Simulation summary

We ran hybrid DFT (HSE06) on K3H2F(100) in #71 (3.9 Å thick) and found that its ionisation energy is 4.29 eV.